At the mBEEF level, Au6Sb3SeTe2 (Cm) shows a near-Fermi-level density of states (DOS, window half-width ≈ 0.4 eV) of 0.400 states/eV per atom.

At the r2SCAN+D3(BJ) level, ordered NbS0.75Se1.25 (P3m1) (uniaxial [1-100] strain of +1.2%) shows a near-Fermi-level density of states (DOS, window half-width ≈ 0.4 eV) of 0.706 states/eV per atom, a ΔE vs. the undeformed cell of 1.380 meV/atom and a uniaxial stress σ (positive in tension) of 1.667 GPa.

At the HISS level, ordered Sn0.125Ge0.875 (I-42m) shows a near-Fermi-level density of states (DOS, window half-width ≈ 0.4 eV) of 0.344 states/eV per atom.

At the optPBE-vdW level, Ba3Hf3P4Sb2 (P-1) shows a near-Fermi-level density of states (DOS, window half-width ≈ 0.4 eV) of 0.268 states/eV per atom and an energy of mixing ΔE_mix (reference states: BaHfP2 and BaHfSb2, both in space group R-3m) of 33.80 meV/atom.

At the DFT (LDA) level, GeSiTa2Zr2 (Imma) (+1% equibiaxial strain in (001)) shows a near-Fermi-level density of states (DOS, window half-width ≈ 0.4 eV) of 0.457 states/eV per atom.

According to DFT-PBEsol, AgIn2Sn2 (Fmm2) has a near-Fermi-level density of states (DOS, window half-width ≈ 0.4 eV) of 0.444 states/eV per atom.

According to DFT (LDA), Se2VZn (P-4m2) has a near-Fermi-level density of states (DOS, window half-width ≈ 0.4 eV) of 0.754 states/eV per atom and a largest atomic spin magnetic moment of 2.344 μ_B.

According to rev-vdW-DF2, AlB2-type B2Zr (P6/mmm) has a near-Fermi-level density of states (DOS, window half-width ≈ 0.4 eV) of 0.109 states/eV per atom.

According to DFT-r2SCAN, Y5Si2O12 (C2/m) has a near-Fermi-level density of states (DOS, window half-width ≈ 0.4 eV) of 0.520 states/eV per atom.

At the DFT-HSE06 level, Cu3V (P4/mmm) shows a near-Fermi-level density of states (DOS, window half-width ≈ 0.4 eV) of 0.544 states/eV per atom.

According to DFT-HSE06, CdSe2Sn (C2/m) has a near-Fermi-level density of states (DOS, window half-width ≈ 0.4 eV) of 0.128 states/eV per atom.

At the r2SCAN+rVV10 level, Al2CFe2La2 (C2/m) shows a near-Fermi-level density of states (DOS, window half-width ≈ 0.4 eV) of 0.704 states/eV per atom.